First-principles data

| crystal | space group | functional | remark | magnetic moment [μB/atom] |
|---|---|---|---|---|
| cesium iron bromide (Cs3Fe2Br9) | P63/mmc, hexagonal | r2SCAN+rVV10 | - | 0.00 |
| LuSeCl | P21/m, monoclinic | r2SCAN | - | 0.00 |
| lutetium scandium oxide (Lu2Sc3O7) | C2/m, monoclinic | PBE | - | 0.00 |
| thallium copper titanium sulfide (Tl2Cu2TiS4) | P42/mcm, tetragonal | r2SCAN | - | 0.00 |
| ZnSeS | P213, cubic | HSEsol | - | 0.00 |
| cerium molybdenum oxide (CeMoO3) | Pnma, orthorhombic | r2SCAN+U | the magnetic order is undecided | 0.20 |
| cubic spinel Zn2GeO4 | Fd-3m | PBE | - | 0.00 |
| ZrMnCuBe3 intermetallic | R3m, rhombohedral | r2SCAN | - | 0.33 |
| sodium lanthanum iron nitride (NaLaFeN2) | I4mm, tetragonal | r2SCAN | - | 0.00 |
| K4Au5Bi intermetallic | C2/m, monoclinic | r2SCAN | - | 0.00 |
| PbICl | P4/nmm | r2SCAN+rVV10 | - | 0.00 |
| OsSbTe | P21/c, monoclinic | PBE | - | 0.00 |
| Li3Co2(PO4)(P2O7) | C2, monoclinic | r2SCAN+U | - | 0.00 |
| Mn2Ni3P3 | I4/mmm | r2SCAN | - | 0.00 |
| lutetium manganese chromium oxide (Lu2MnCrO7) | Imma, orthorhombic | r2SCAN+U | - | 0.45 |
| cesium lithium tin fluoride (CsLiSnF6) | F-43m, cubic | r2SCAN+rVV10 | - | 0.00 |
| barium lead tungsten oxide (Ba2PbWO6) | C2/m, monoclinic | HSE06 | - | 0.00 |
| half-Heusler YNiSb | - | r2SCAN | - | 0.00 |
| nickel platinum telluride (NiPtTe2) | R-3m, rhombohedral | r2SCAN | - | 0.00 |
| Li2RuZnP2 | P4/nmm | r2SCAN | - | 0.00 |
| Cs2LiLuF6 | Fm-3m | r2SCAN0 | - | 0.00 |
| Na2IrO3 | Immm | r2SCAN | - | 0.00 |
| RuReO4 | C2/m | r2SCAN | - | 0.12 |
| zinc indium gallium oxide (ZnInGaO4) | R3m, rhombohedral | r2SCAN+rVV10 | - | 0.00 |